With G0W0@r2SCAN, we obtain for RuMgLaBaO6 (space group I-4, #82) (start: r²SCAN) a band gap by G0W0 from r2SCAN of 2.19 eV, a least direct gap within one spin by G0W0 from r2SCAN of 2.37 eV, a splitting of the conduction edge between the spins by G0W0 from r2SCAN of 0.00 eV and a splitting of the valence edge between the spins by G0W0 from r2SCAN of 0.00 eV. Calculations on copper metavanadate (CuV2O6) (space group P-1, #2) (start: r²SCAN) with G0W0@r2SCAN yield a band gap by G0W0 from r2SCAN of 2.72 eV, a least direct gap within one spin by G0W0 from r2SCAN of 2.80 eV, a splitting of the conduction edge between the spins by G0W0 from r2SCAN of 0.00 eV and a splitting of the valence edge between the spins by G0W0 from r2SCAN of 0.00 eV.